We ran rev-vdW-DF2 on 4-atom Ru cluster on CH$_3$-covered Si(111) with full coverage of one CH$_3$ on each top-layer Si atom (no reaction with the surface) (remark: the same calculation in r2SCAN+rVV10 missed its lab check; may include a change of the surface itself; an atom lies within the surface; the lowest form lies wholly beneath the top layer; the two forms lie at unlike depths, so it's no preference of shape; the flat form isn't level) and found that its energy difference between heaped or upright and flat-lying structures (former minus latter) is 11.05 eV. When a Ga atom (bonded to 4 O; 3.78 Å from the defect) at an O vacancy holding one H (charge -1; as H on metal; the missing O was bonded to 1 In, 1 Ga and 1 Zn; nearest metals Ga at 1.7 Å, Zn at 1.7 Å, In at 2.4 Å, Ga at 2.6 Å and In at 2.9 Å) in InGaZnO$_4$ in the amorphous state is calculated with r2SCAN (remark: such values missed their lab check; a learned potential made the glass; it may ionize in a larger cell; metals trap two of the electrons, and in HSE06 such forms are almost never as stable as charge +1), the ⁷¹Ga C_Q is 30.5 MHz and the asymmetry η$_Q$ of the quadrupole coupling tensor is 0.14. We ran PBEsol + Landauer transport on the D022 Al3Ti(112) / 7 atomic planes of N-terminated rock-salt TiN(111) / D022 Al3Ti(112) junction (bottom layer first, near-coincidence cell with 3, 10 and 3 surface unit cells, strain no more than 2.9%, twist angles between neighbouring crystals' close-packed directions θ$_1$ = 28°, θ$_2$ = 28°, parallel lead orientations (no twin)) (remark: the same calculation in r2SCAN missed its lab check on sharp joins of pure metals; an idealized interface; a lower structure may exist) and found that its RA product is 6.32 fΩ m², its 1 − T̄ (T̄ = mean electron transmission probability) is 76.5 % and its G/A (Landauer) is 0.1210 ×10¹⁵ S/m². We ran r2SCAN on r2SCAN+rVV10 geometries on a surface Pd atom (bonded to 9 Pd, and to O of the adsorbate; 0.1 Å above the adsorbate-free surface's top heavy atom) beside intact adsorbed iPrOH on bare Pd(111) surface (surface concentration Γ = 0.95 nm⁻²) and found that its Q$_{Bader}$ of Pd (ground state) is 0.10 e and its final-state partial charge on Pd from Bader analysis, including the charge of the core hole is 0.26 e. We ran HSE06 on a substitutional P impurity at the Si site paired with a substitutional P impurity at the Si site ($\mathrm{P_{Si}}$–$\mathrm{P_{Si}}$) in zircon (ZrSiO$_4$) (most stable configuration of each charge state) (remark: the pair may not be bound; not checked against measurements) and found that its lowest principal value of the elastic dipole tensor for q = -2, E$_F$ = E$_{VBM}$ (positive = expansive) is 11.3 eV, its intermediate principal value of the elastic dipole tensor (positive = expansive) for charge state -2, Fermi level at the VBM is 12.8 eV and its largest principal value of the elastic dipole tensor in charge state -2 with the Fermi level at the VBM (positive for lattice expansion) is 28.1 eV. When the reaction La-O + H2 → La-H + H-O of one molecule with one La-O bond in LaAlO$_3$ in the amorphous state (single 2.4 Å bond chosen for low E$_{TS}$, 7 O around the attacked La, 1 Al and 2 La around the leaving O, whose other bonds make 102° and 125° with this one) is calculated with r2SCAN+rVV10 (remark: a learned potential made the glass), the zero-point energy correction to the pre-reaction complex energy (relative to the free gas and the empty glass) is 0.17 eV. When a vacant La site paired with a substitutional Si impurity at the La site ($\mathrm{Va_{La}}$–$\mathrm{Si_{La}}$) in hexagonal La$_2$O$_3$ (charge -2, C1 but nearly Cs symmetry, local vibrational mode: the 5th highest of 5, mostly of atoms other than the defect's Si) is calculated with r2SCAN (remark: may lie within the host's longitudinal optical band), the mode kinetic energy fraction on O at 1.65 Å from the defect's Si is 0.40, the fractional contribution to the mode's kinetic energy from the larger contributor of 2 oxygen atoms 1.67 Å from the defect's silicon is 0.09, the proportion of the vibrational mode's kinetic energy carried by an O neighbour 1.67 Å away from the Si of the defect (lesser share of 2 such neighbours) is 0.08, the kinetic energy distribution (KED) fraction for the Si atom in the defect is 0.08 and the mode kinetic energy fraction on O at 1.64 Å from the defect's Si is 0.06. We ran r2SCAN+rVV10//rev-vdW-DF2 on the reaction AlCpCl2* → AlCpCl* + Cl* on Al-terminated Ni2Al3(10-11) (remark: this method puts whole depositions too far uphill) and found that its reaction energy with each species adsorbed separately is -0.13 eV.